Simulation summary

formula & symmetry & functional & Ce³⁺ 5d-to-CB energy separation ΔE [eV] \\
\hline
Ca2P2Se6 & No. 14 & PBEsol, at the excited state's structure & 0.61 \\